{"compound": "Tl2HfBr6", "space_group": "R-3", "method": "r2SCAN + SOC", "SOC-induced valence-band spin splitting [meV]": 0.00, "linear-in-k valence-band spin-splitting parameter [eV Å]": 0.00, "conduction-band split-off energy [eV]": 0.16, "conduction-band spin splitting [meV]": 0.00, "linear spin-splitting coefficient of the conduction band [eV Å]": 0.00}
{"compound": "LiCu3Ru2O6", "space_group": "C2/m", "method": "r2SCAN meta-GGA", "electron DOS mass mde [m0]": 13, "effective density of states at the conduction band edge at 300 K [cm⁻³]": 1.2e+21, "ΔE to next CB (same spin) [eV]": 0.00, "hole mass [m0]": 5.2, "valence-band density-of-states effective mass [m0]": 12, "effective density of states in the valence band at 300 K [cm⁻³]": 1.1e+21}
{"compound": "PtSe4Sn5", "space_group": "I4/mmm", "method": "r2SCAN+rVV10", "occupied Se 4p band centre relative to EF [eV]": -3.69}
{"compound": "rhombohedral perovskite LaNiO3", "method": "r2SCAN+U", "absorptive part ε2 of the interband dielectric function averaged from 800 to 2500 nm": 6.5}